- Na2CaP4O12 (space group P4/nbm): r²SCAN single-axis rms displacement u_rms (Na, 0 K) 0.070 angstrom, single-axis rms displacement u_rms (Ca, 0 K) 0.049 angstrom, single-axis rms displacement u_rms (P, 0 K) 0.041 angstrom, single-axis rms displacement u_rms (O, 0 K) 0.058 angstrom
- SrCaYRuO₆ (space group Pc, #7): r²SCAN single-axis rms displacement u_rms (Sr, 0 K) 0.041 angstrom, single-axis rms displacement u_rms (Ca, 0 K) 0.051 angstrom, single-axis rms displacement u_rms (Y, 0 K) 0.034 angstrom, single-axis rms displacement u_rms (Ru, 0 K) 0.029 angstrom, single-axis rms displacement u_rms (O, 0 K) 0.059 angstrom
- SrTi(BO3)2 (space group R-3): r²SCAN single-axis rms displacement u_rms (Sr, 0 K) 0.043 angstrom, single-axis rms displacement u_rms (Ti, 0 K) 0.039 angstrom, single-axis rms displacement u_rms (B, 0 K) 0.052 angstrom, single-axis rms displacement u_rms (O, 0 K) 0.058 angstrom
- BiSc₆O₁₂ (space group R3̄, #148): r²SCAN single-axis rms displacement u_rms (Bi, 0 K) 0.027 angstrom, single-axis rms displacement u_rms (Sc, 0 K) 0.044 angstrom, single-axis rms displacement u_rms (O, 0 K) 0.058 angstrom
- AgCu₂TaS₄ (space group P4̄2m, #111): r²SCAN single-axis rms displacement u_rms (Ag, 0 K) 0.052 angstrom, single-axis rms displacement u_rms (Cu, 0 K) 0.052 angstrom, single-axis rms displacement u_rms (Ta, 0 K) 0.031 angstrom, single-axis rms displacement u_rms (S, 0 K) 0.051 angstrom
- SmCoGe₂ (space group Cmcm, #63): r²SCAN single-axis rms displacement u_rms (Sm, 0 K) 0.034 angstrom, single-axis rms displacement u_rms (Co, 0 K) 0.042 angstrom, single-axis rms displacement u_rms (Ge, 0 K) 0.041 angstrom
- Th₃P₄ (space group I4̄3d, #220): r²SCAN single-axis rms displacement u_rms (Th, 0 K) 0.029 angstrom, single-axis rms displacement u_rms (P, 0 K) 0.049 angstrom
- CaAgSb (space group P6₃mc, #186): r²SCAN+rVV10 single-axis rms displacement u_rms (Ca, 0 K) 0.054 angstrom, single-axis rms displacement u_rms (Ag, 0 K) 0.048 angstrom, single-axis rms displacement u_rms (Sb, 0 K) 0.038 angstrom